Calculated properties

Compound & Symmetry & System & Functional & Remark & Result \\
\hline
InGa$_{5}$P$_{3}$As$_{3}$ & P3m1 & at a pressure of 1.5 GPa & GGA-PBE & - & lattice parameter a 4.002 angstrom; lattice constant c 19.62 angstrom; ρ 4.766 g/cc; mean nearest-neighbour (NN) spacing 2.413 angstrom; shortest As nearest-neighbour distance 2.457 angstrom; largest As–ligand distance in the first coordination shell 2.642 angstrom \\
KLi2BN2 & I4/mmm & +0.5% biaxial strain in the (110) plane & DFT-LDA & - & average volume per atom 11.1 Å3/atom \\
TiSiC2 & P3m1 & - & GGA-PBE & doubtful & CBM effective mass 0.93 m0 \\
Fe$_{3}$PtNi$_{8}$ & Pmmm & biaxially strained by +1.5% in the (001) plane & MACE-MPA-0 (machine-learned potential) & - & E$_{strain}$ 4.443 meV/atom; average in-plane stress (σ$_{xx}$ + σ$_{yy}$)/2 (tensile > 0) 3.920 GPa \\
ZnSnO$_{3}$ & R3c & biaxially strained by +1% in the (0001) plane & GGA-PBE & - & E$_{strain}$ 2.180 meV/atom; average in-plane stress (σ$_{xx}$ + σ$_{yy}$)/2 (tensile > 0) 3.156 GPa \\
LuAgV$_{4}$O$_{12}$ & P$\bar{1}$ & - & GGA-PBEsol & - & enthalpy of formation -2.38 eV/atom \\
CdHgSe$_{2}$ & P3m1 & +1.2% [1$\bar{1}$00] uniaxial strain & GGA-PBE & - & E$_{strain}$ 0.427 meV/atom; uniaxial stress (tension positive) 0.454 GPa \\
MnFe$_{2}$Ni$_{9}$ & P4/mmm & - & DFT-LDA & - & density of electronic states g(E) within roughly 0.4 eV on either side of the Fermi level 0.895 states/eV per atom; spin polarization around the Fermi energy -26.54 %; maximum local spin moment 3.068 Bohr magnetons \\
Cd3HgS4 & P-43m & - & RPBE+D3 & - & calculated bandgap 0.81 eV \\
ReC$_{2}$ & P6$_{3}$/mmc & - & GGA-PBEsol & - & density of electronic states g(E) within roughly 0.2 eV on either side of the Fermi level 0.384 states/eV per atom; Drude plasma energy ħω_p averaged over directions 7.160 eV; ħω_p,ab 7.120 eV; bare c-axis plasma frequency ω$_{p}$,c 7.240 eV; orientation-averaged ρλ product 6.925 10⁻¹⁶ Ω m²; basal-plane ρλ 7.024 10⁻¹⁶ Ω m² \\
CdZn$_{5}$S$_{6}$ & P3m1 & at a pressure of 0.5 GPa & r2SCAN meta-GGA & - & lattice parameter a 3.845 angstrom; lattice constant c 19.05 angstrom; ρ 4.301 g/cc; mean nearest-neighbour (NN) spacing 2.340 angstrom; shortest S nearest-neighbour distance 2.316 angstrom; largest S–ligand distance in the first coordination shell 2.523 angstrom \\
GeSSe & P1 & - & SevenNet-0 (machine-learned potential) & doubtful: it relaxed to a cell whose proportions differ from the given one's by over 8% & K$_{0}$ 15 GPa \\
WMo & Ama2 & +0.8% biaxial strain in the (010) plane & GGA-PBEsol & - & average volume per atom 15.9 Å3/atom \\
Sb$_{2}$Te$_{3}$ & - & two-dimensional crystal & DFT-LDA & - & E$_{vac}$ − E$_{CBM}$ 4.52 eV \\
anti-CdI2-type Ta$_{2}$C & - & at a pressure of 20 GPa & SCAN & - & density of electronic states g(E) within roughly 0.2 eV on either side of the Fermi level 0.216 states/eV per atom \\
VPtSSe$_{3}$ & P3m1 & - & HSE06 hybrid DFT & - & magnetic moment per atom 0.18 μB per atom \\